We ran HSE06//r²SCAN+rVV10 on the removal of one surface atom as CH4(g) on initially bare 4H-SiC(11-20), after adsorbing 14.9 H per nm² (1.07 nm² cell) (remark: not checked against measurements; an upper bound) and found that its energy cost of removal at the easiest site found, with any ligands abstracted from the surface is 4.80 eV. When the removal of one surface atom as AsO(g) on GaAs (110) surface, bare before adsorption, with 8.9 × 10¹⁴ O atoms/cm² adsorbed (1.35 nm² surface cell) is calculated with r²SCAN+rVV10 (remark: not checked against measurements; a rebuilt layer, which a real surface needn't reach; an upper bound), the energy cost of removal at the easiest site found, with any ligands abstracted from the surface is 4.55 eV. We ran RPBE//r²SCAN+rVV10 on the removal of one surface atom as Ag(g) on Ag(111) + 13.9 H/nm² (adsorbed on the bare surface) (0.86 nm² surface cell) (remark: not checked against measurements; an upper bound) and found that its energy cost of removal at the easiest site found, with any ligands abstracted from the surface is 2.14 eV. When the removal of one surface atom as PO(g) on InP (110) surface, bare before adsorption, with 24.5 × 10¹⁴ O atoms/cm² adsorbed (1.47 nm² surface cell) is calculated with r²SCAN+rVV10 (remark: not checked against measurements; a rebuilt layer, which a real surface needn't reach; an upper bound), the energy cost of removal at the easiest site found, with any ligands abstracted from the surface is 8.80 eV. When the removal of one surface atom as MgF2(g) on fluorinated MgO(111), with 13.1 bridging F per nm², after adsorbing 1.1 HF per nm² (0.92 nm² cell) is calculated with rev-vdW-DF2//r²SCAN+rVV10 (remark: not checked against measurements; an upper bound), the energy cost of removal at the easiest site found, with any ligands abstracted from the surface is 4.90 eV. When the removal of one surface atom as GeF(g) on Ge(100)-(2×1), with one Cl on each dimer atom, after replacing 4.7 Cl per nm² by F (1.28 nm² cell) is calculated with HSE06//r²SCAN+rVV10 (remark: not checked against measurements; an upper bound), the energy cost of removal at the easiest site found, with any ligands abstracted from the surface is 4.23 eV. When the removal of one surface atom as SiCl(g) on HCl/Si(111)-(2×2) (adatoms plus rest atoms) at 3.9 HCl nm⁻², from the clean surface (1.53 nm² surface cell) is calculated with rev-vdW-DF2//r²SCAN+rVV10 (remark: not checked against measurements; a rebuilt layer, which a real surface needn't reach; an upper bound), the energy cost of removal at the easiest site found, with any ligands abstracted from the surface is 5.84 eV. When the removal of one surface atom as TiF4(g) on bare SrO-terminated tetragonal SrTiO$_3$(001) after adsorption of 9.9 HF per nm² (1.21 nm² surface cell) is calculated with HSE06//r²SCAN+rVV10 (remark: not checked against measurements; a rebuilt layer, which a real surface needn't reach; an upper bound), the energy cost of removal at the easiest site found, with any ligands abstracted from the surface is 4.78 eV. We ran RPBE//r²SCAN+rVV10 on the removal of one surface atom as RuBr3(g) on initially bare Ru(10-10), after adsorbing 6.5 Br per nm² (0.92 nm² cell) (remark: not checked against measurements; an upper bound; its electronic state is in doubt; r2SCAN+rVV10's magnetism here may be an artefact) and found that its energy cost of removal at the easiest site found, with any ligands abstracted from the surface is 5.59 eV. When the removal of one surface atom as CuCl(g) on Cu$_2$O(111) from a bare start, with 7.3 O per nm² substituted, each by 2 Cl (1.24 nm² surface cell) is calculated with HSE06//r²SCAN+rVV10 (remark: not checked against measurements; a rebuilt layer, which a real surface needn't reach; an upper bound), the energy cost of removal at the easiest site found, with any ligands abstracted from the surface is 1.86 eV. When the removal of one surface atom as H2O(g) on initially clean, siloxane-terminated α-quartz SiO$_2$(0001) surface after adsorption of 4.9 HF molecules per nm² (1.44 nm² surface cell) is calculated with r²SCAN+rVV10 (remark: not checked against measurements; a rebuilt layer, which a real surface needn't reach; an upper bound), the energy cost of removal at the easiest site found, with any ligands abstracted from the surface is 1.51 eV. We ran HSE06//r²SCAN+rVV10 on the removal of one surface atom as GeO(g) on initially bare Si0.5Ge0.5(100), with buckled dimers (p(2×2)), after adsorbing 0.8 O per nm² (1.23 nm² cell) (remark: not checked against measurements; a rebuilt layer, which a real surface needn't reach; an upper bound; one random arrangement of the alloy) and found that its energy cost of removal at the easiest site found, with any ligands abstracted from the surface is 4.74 eV. When the removal of one surface atom as Zr(g) on ZrN (100) surface, bare before adsorption, with 2.4 × 10¹⁴ O atoms/cm² adsorbed (0.84 nm² surface cell) is calculated with rev-vdW-DF2//r²SCAN+rVV10 (remark: not checked against measurements; a rebuilt layer, which a real surface needn't reach; an upper bound), the energy cost of removal at the easiest site found, with any ligands abstracted from the surface is 9.19 eV. We ran r²SCAN+rVV10 on the removal of one surface atom as H2O(g) on hexagonal La$_2$O$_3$(0001) with 11.6 HCl nm⁻² adsorbed on the initially clean surface (1.20 nm² surface cell) (remark: not checked against measurements; a rebuilt layer, which a real surface needn't reach; an upper bound) and found that its energy cost of removal at the easiest site found, with any ligands abstracted from the surface is 1.39 eV. When the removal of one surface atom as NbF5(g) on initially bare Nb(110), after adsorbing 9.8 F per nm² (0.92 nm² cell) is calculated with RPBE//r²SCAN+rVV10 (remark: not checked against measurements; an upper bound), the energy cost of removal at the easiest site found, with any ligands abstracted from the surface is 5.22 eV. When the removal of one surface atom as NH3(g) on GaN(0001) surface precovered with 3/4 ML OH and 1/4 ML H$_2$O atop Ga, with 7.6 HF per nm² then adsorbed (1.05 nm² surface cell) is calculated with rev-vdW-DF2//r²SCAN+rVV10 (remark: not checked against measurements; a rebuilt layer, which a real surface needn't reach; an upper bound; the polar slab has an unscreened field; the starting surface has a lower form), the energy cost of removal at the easiest site found, with any ligands abstracted from the surface is 1.60 eV. When the removal of one surface atom as NH3(g) on amorphous Si2N2O with 1.7 NH2, 3.4 OH and 3.4 NH per nm², after adsorbing 0.8 HF per nm² (1.18 nm² cell) is calculated with HSE06//r²SCAN+rVV10 (remark: not checked against measurements; a rebuilt layer, which a real surface needn't reach; an upper bound; one patch of a glass that a learned potential made; the starting surface has a lower form), the energy cost of removal at the easiest site found, with any ligands abstracted from the surface is 4.42 eV. We ran RPBE//r²SCAN+rVV10 on the removal of one surface atom as Co(g) on Br/CoSi$_2$(111) (Si-Co-Si trilayer termination) at 16.4 Br nm⁻², from the clean surface (1.10 nm² surface cell) (remark: not checked against measurements; a rebuilt layer, which a real surface needn't reach; an upper bound; r2SCAN+rVV10's magnetism here may be an artefact) and found that its energy cost of removal at the easiest site found, with any ligands abstracted from the surface is 5.09 eV. We ran rev-vdW-DF2//r²SCAN+rVV10 on the removal of one surface atom as NH3(g) on H-adsorbed cubic TaN(100) (θ = 15.6 H/nm², initially adsorbate-free surface) (0.77 nm² surface cell) (remark: not checked against measurements; a rebuilt layer, which a real surface needn't reach; an upper bound; r2SCAN+rVV10's magnetism here may be an artefact; the slab may be too thin; the starting surface has a lower form) and found that its energy cost of removal at the easiest site found, with any ligands abstracted from the surface is 5.43 eV. When the removal of one surface atom as IrF6(g) on Ir(100) + 13.6 F/nm² (adsorbed on the bare surface) (1.18 nm² surface cell) is calculated with rev-vdW-DF2//r²SCAN+rVV10 (remark: not checked against measurements; an upper bound), the energy cost of removal at the easiest site found, with any ligands abstracted from the surface is 4.83 eV. When the removal of one surface atom as InCl3(g) on initially bare In0.5Ga0.5As(110), after adsorbing 11.0 Cl per nm² (1.46 nm² cell) is calculated with r²SCAN+rVV10 (remark: not checked against measurements; a rebuilt layer, which a real surface needn't reach; an upper bound; the alloy is an ordered stand-in), the energy cost of removal at the easiest site found, with any ligands abstracted from the surface is 1.34 eV. We ran r²SCAN+rVV10 on the removal of one surface atom as H2O(g) on initially bare amorphous InGaZnO$_4$ surface at an adsorbed HCl coverage of 12.0 nm⁻² (1.16 nm² surface cell) (remark: not checked against measurements; a rebuilt layer, which a real surface needn't reach; an upper bound; one patch of a glass that a learned potential made) and found that its energy cost of removal at the easiest site found, with any ligands abstracted from the surface is 1.08 eV. We ran rev-vdW-DF2//r²SCAN+rVV10 on the removal of one surface atom as Ru(g) on RuAl (110) surface, bare before adsorption, with 12.0 × 10¹⁴ Cl atoms/cm² adsorbed (1.00 nm² surface cell) (remark: not checked against measurements; a rebuilt layer, which a real surface needn't reach; an upper bound; r2SCAN+rVV10's magnetism here may be an artefact) and found that its energy cost of removal at the easiest site found, with any ligands abstracted from the surface is 8.52 eV. When the removal of one surface atom as H2O(g) on initially bare monoclinic HfO2(-111), after adsorbing 3.1 HCl per nm² (1.31 nm² cell) is calculated with rev-vdW-DF2//r²SCAN+rVV10 (remark: not checked against measurements; a rebuilt layer, which a real surface needn't reach; an upper bound), the energy cost of removal at the easiest site found, with any ligands abstracted from the surface is 1.25 eV.